HoTiFe11 (Imm2, orthorhombic); PBE; formation energy from the elements: -0.08 eV atom⁻¹
Rb3Ca2Cl7 (I4/mmm, tetragonal), biaxial ε_∥ = +1%, (110) plane; PBEsol; calculated minimum direct band gap: 5.041 eV
Ir4GeSi (R-3m, rhombohedral); PBEsol; formation energy from the elements: -0.22 eV atom⁻¹
Na3WN3 (Cc, monoclinic), biaxial ε_∥ = +0.5%, (010) plane; PBE; calculated energy band gap: 1.77 eV
SiGe3O8 (Immm), -1.5% biaxial strain in the (001) plane; rigid-ion Morse (force field); atomic volume: 9.0 Å3/atom
NaAg2PS4 (I-42m, tetragonal), -2.4% uniaxial strain parallel to [001]; LDA; atomic volume: 20.7 Å3/atom
InGa3Al2N6 (Pm, monoclinic), uniaxial strain ∥ [010]: +2%, transverse dimensions constant; r2SCAN; effective mass of electrons: 0.19 m_e
Pt7NiGe4Si4 (Pm, monoclinic); PBEsol; density of electronic states g(E) within roughly 0.4 eV on either side of the Fermi level: 0.289 states/eV per atom